First-principles data

Calculations on ZrSi2S6 (space group C222) with optB86b-vdW yield a ρ_calc of 2.48 g/cc and an energy above the convex hull of competing phases of 160 meV per atom.

Calculations on tetragonal LiMgMn2S4 (space group #82) with r²SCAN yield an E_f of -1.19 eV atom⁻¹.

With r²SCAN, we obtain for cubic O6Rb2RuTa (space group #225) a ρ_calc of 7.21 g/cc and an E_coh per atom of 5.33 eV atom⁻¹.

With PBE, we obtain for hexagonal AuDyIn (space group #189) an E_f of -0.76 eV atom⁻¹.

With r²SCAN+U, we obtain for orthorhombic CrF7Ti (space group #74) a ρ_calc of 3.05 g/cc and an energy above the convex hull of competing phases of 35 meV per atom.

Calculations on cubic BSc3Tl (space group #221) (compare: mixture) with RPBE against the same mixture yield an E_RPBE(compound) − E_RPBE(competing-phase mixture) of 64 meV per atom.

With r²SCAN with independent particles and HSE06's gap, at 157 nm, we obtain for rhombohedral F6MgSi (space group #148) (gap: HSE06, wavelength: 157, thickness: 500) a real part of the refractive index at 157 nm (provided the direct gap exceeds the photon energy) of 1.42 and a birefringence at 157 nm (if below the direct band gap) of 0.001.

With a switching path (energies and Berry phases in r²SCAN), we obtain for orthorhombic F2HK (space group #36) an intrinsic coercive field of 54.2 MV/cm.